Calculated properties

HSE06 on r2SCAN geometries run on amorphous oxide of In and Ga in the atomic ratio 1:2, Ga atom (neighbours O at 1.85, 1.96, 2.03 and 2.04 Å; H at 1.75 Å; nearest metal Ga at 2.94 Å; 1.75 Å from the defect) at an O vacancy holding two H (charge +2; as one H on metal and a hydroxyl; the missing O was bonded to 1 In and 2 Ga; nearest metals Ga at 1.9 Å, In at 2.2 Å, Ga at 2.5 Å, Ga at 2.8 Å and Ga at 3.6 Å) (remark: such values missed their lab check; a learned potential made the glass) finished: ⁷¹Ga QCC (C_Q) = 22.2 MHz, quadrupolar asymmetry parameter ηQ = 0.76
HSE06 on r2SCAN geometries run on amorphous oxide of In and Ga in the atomic ratio 2:1, Ga atom (bonded to 4 O; 3.98 Å from the defect) at an O vacancy (charge 0; the missing O was bonded to 4 In; nearest metals In at 1.7 Å, In at 1.9 Å, In at 2.3 Å, In at 2.4 Å and Ga at 3.5 Å) (remark: such values missed their lab check; a learned potential made the glass; it may ionize in a larger cell; the sign means little, as η is near 1) finished: ⁷¹Ga QCC (C_Q) = -22.8 MHz
LAK on r2SCAN geometries run on amorphous oxide of Ga and Zn in the atomic ratio 5:1, Ga atom (bonded to 5 O; 3.83 Å from the defect) at interstitial H (charge +1; as a hydroxyl; nearest metals Ga at 2.3 Å, Ga at 2.5 Å, Zn at 2.6 Å, Ga at 2.6 Å and Zn at 3.1 Å) (remark: such values missed their lab check; a learned potential made the glass) finished: ⁷¹Ga QCC (C_Q) = -11.3 MHz
r2SCAN run on amorphous indium gallium zinc oxide with an atomic ratio of In:Ga:Zn = 1:4:1, Ga atom (bonded to 5 O at 1.82 to 2.27 Å), defect-free, quenched sample 4 (remark: such values missed their lab check; a learned potential made the glass) finished: ⁷¹Ga QCC (C_Q) = -20.4 MHz, quadrupolar asymmetry parameter ηQ = 0.64
r2SCAN run on amorphous Ga-Zn oxide (Ga:Zn = 2:1), Ga atom (bonded to 4 O at 1.84 to 1.87 Å), defect-free, quenched sample 8 (remark: such values missed their lab check; a learned potential made the glass) finished: ⁷¹Ga QCC (C_Q) = 14.0 MHz, quadrupolar asymmetry parameter ηQ = 0.48
HSE06 on r2SCAN geometries run on amorphous indium gallium zinc oxide with an atomic ratio of In:Ga:Zn = 1:2:1, Ga atom (bonded to 4 O at 1.83 to 1.88 Å) (the lower in coupling of 2 such), defect-free, quenched sample 6 (remark: such values missed their lab check; a learned potential made the glass) finished: ⁷¹Ga QCC (C_Q) = -10.2 MHz
r2SCAN run on a-Ga2O3, Ga atom (bonded to 4 O; 3.50 Å from the defect) at interstitial H (charge -1; as H on metal; nearest metals Ga at 1.5 Å, Ga at 2.5 Å, Ga at 2.8 Å, Ga at 3.2 Å and Ga at 3.4 Å) (remark: such values missed their lab check; a learned potential made the glass; usually not the lowest form at this charge) finished: ⁷¹Ga QCC (C_Q) = 12.6 MHz, quadrupolar asymmetry parameter ηQ = 0.75
HSE06 on r2SCAN geometries run on amorphous In-Ga oxide (In:Ga = 1:5), Ga atom (bonded to 4 O; 2.52 Å from the defect) at an O vacancy holding two H (charge +2; as one H on metal and a hydroxyl; the missing O was bonded to 3 Ga; nearest metals Ga at 1.8 Å, Ga at 2.1 Å, Ga at 2.1 Å, Ga at 3.1 Å and Ga at 3.6 Å) (remark: such values missed their lab check; a learned potential made the glass) finished: ⁷¹Ga QCC (C_Q) = -33.1 MHz
r2SCAN run on amorphous indium gallium zinc oxide with an atomic ratio of In:Ga:Zn = 1:3:2, Ga atom (bonded to 4 O; 3.32 Å from the defect) at interstitial H (charge -1; as H on metal; nearest metals Ga at 1.8 Å, In at 1.9 Å, Ga at 3.1 Å, Ga at 3.3 Å and Ga at 3.3 Å) (remark: such values missed their lab check; a learned potential made the glass; usually not the lowest form at this charge; includes a lasting rearrangement of the glass) finished: ⁷¹Ga QCC (C_Q) = -9.4 MHz, quadrupolar asymmetry parameter ηQ = 0.33
r2SCAN run on amorphous oxide of Ga and Zn in the atomic ratio 1:1, Ga atom (bonded to 4 O at 1.83 to 1.92 Å) (the lower in coupling of 2 such), defect-free, quenched sample 5 (remark: such values missed their lab check; a learned potential made the glass) finished: ⁷¹Ga QCC (C_Q) = 12.9 MHz, quadrupolar asymmetry parameter ηQ = 0.52
HSE06 on r2SCAN geometries run on amorphous InGaZnO4, Ga atom (neighbours O at 1.88, 1.93, 1.93 and 1.94 Å; H at 1.68 Å; nearest metal Ga at 3.05 Å; 1.68 Å from the defect) at an O vacancy holding one H (charge -1; as H on metal; the missing O was bonded to 1 In, 2 Ga and 1 Zn; nearest metals Zn at 1.9 Å, Ga at 1.9 Å, In at 2.5 Å, Ga at 2.9 Å and Ga at 3.1 Å) (remark: such values missed their lab check; a learned potential made the glass; it may ionize in a larger cell; metals trap two of the electrons, and in HSE06 such forms are almost never as stable as charge +1; includes a lasting rearrangement of the glass) finished: ⁷¹Ga QCC (C_Q) = 17.0 MHz, quadrupolar asymmetry parameter ηQ = 0.03
HSE06 on r2SCAN geometries run on amorphous Ga-Zn oxide (Ga:Zn = 1:5), Ga atom (bonded to 4 O; 3.07 Å from the defect) at an O vacancy with one H 2.6 Å away (charge -1; as H on metal; the missing O was bonded to 1 Ga and 2 Zn; the metals nearest to the vacant site are Zn at 1.4 Å, Zn at 1.5 Å, Zn at 1.8 Å, Ga at 2.5 Å and Zn at 2.9 Å) (remark: such values missed their lab check; a learned potential made the glass; it may ionize in a larger cell; metals trap two of the electrons, and in HSE06 such forms are almost never as stable as charge +1) finished: ⁷¹Ga QCC (C_Q) = 9.8 MHz